Simulation summary

- pristine anatase TiO2(101), etch step CF4(g) → CF3 (on 1 O) + F (on 1 Ti) (CF4 breaking its C-F bond), 1.16 nm² supercell: r2SCAN+rVV10 F-C distance at the transition state (a bond that the reaction breaks) 2.01 Å, lower bound on the transition state's imaginary frequency 362 cm-1